Simulation summary

Formula	Space group	System	Functional	Remark	Result
SnZrS₂Te₂	P3m1	W atom occupying a Sn lattice site (W_{Sn}) (next to 6 Te), sublattice concentration 1/8	r2SCAN+rVV10	-	lattice constant a 3.830 Å; lattice constant c 25.62 Å; mean distance from the doped site to its 6 nearest neighbours 2.719 Å; change in volume per atom -0.642 %
Ga₆Y₂As₇N	Amm2	-	mBEEF	doubtful: it includes the strain energy of another functional's geometry	energy of mixing from YGa3N4 and YGa3As4 in the Pmm2 structure 130.7 meV/atom